At the r2SCAN level, cerium dioxide in #225 (fluorite-type structure, in tension along [110], other stresses relaxed) (remark: past the first instability in r2SCAN) shows a lateral strain normal to both the tensile axis and [001] at 15% elongation of -6.0 %, a lateral strain normal to both the tensile axis and [001] at 17.5% elongation of -6.6 %, a lateral strain normal to both the tensile axis and [001] at 20% elongation of -7.1 %, a lateral strain normal to both the tensile axis and [001] at 22.5% elongation of -7.5 %, a lateral strain normal to both the tensile axis and [001] at 25% elongation of -7.9 % and a lateral strain normal to both the tensile axis and [001] at 27.5% elongation of -8.3 %.
According to r2SCAN, tungsten disilicide in #139 (C11b structure, under a constant hydrostatic pressure of 8 GPa, in tension along [100], other stresses relaxed, stress and strain counted from the hydrostatic state) has a lateral strain normal to both the tensile axis and [010] at 1% elongation of -0.1 %, a lateral strain normal to both the tensile axis and [010] at 2.5% elongation of -0.3 %, a lateral strain normal to both the tensile axis and [010] at 5% elongation of -0.6 %, a lateral strain normal to both the tensile axis and [010] at 7.5% elongation of -1.0 %, a lateral strain normal to both the tensile axis and [010] at 10% elongation of -1.3 % and a lateral strain normal to both the tensile axis and [010] at 12.5% elongation of -1.5 %.
According to r2SCAN, copper in #225 (under a constant hydrostatic pressure of 4 GPa, in tension along [111], other stresses relaxed, stress and strain counted from the hydrostatic state) (remark: past the first instability in r2SCAN) has a lateral strain normal to both the tensile axis and [1-10] at 12.5% elongation of -2.2 %, a lateral strain normal to both the tensile axis and [1-10] at 15% elongation of -2.5 %, a lateral strain normal to both the tensile axis and [1-10] at 17.5% elongation of -2.7 %, a lateral strain normal to both the tensile axis and [1-10] at 18.1% elongation of -2.8 %, a lateral strain normal to both the tensile axis and [1-10] at 18.8% elongation of -2.8 % and a lateral strain normal to both the tensile axis and [1-10] at 20% elongation of -2.9 %.
At the r2SCAN level, an ordered alloy with Si substituting for 1 of 2 Ge atoms in germanium in #227 (neutral GeSi cell of symmetry F-43m, in tension along [111], other stresses relaxed) shows a [1-10] lateral strain at a longitudinal tensile strain of 1% of -0.1 %, a [1-10] lateral strain at a longitudinal tensile strain of 2.5% of -0.3 %, a [1-10] lateral strain at a longitudinal tensile strain of 5% of -0.6 %, a [1-10] lateral strain at a longitudinal tensile strain of 7.5% of -0.8 %, a [1-10] lateral strain at a longitudinal tensile strain of 10% of -1.0 % and a [1-10] lateral strain at a longitudinal tensile strain of 12.5% of -1.1 %.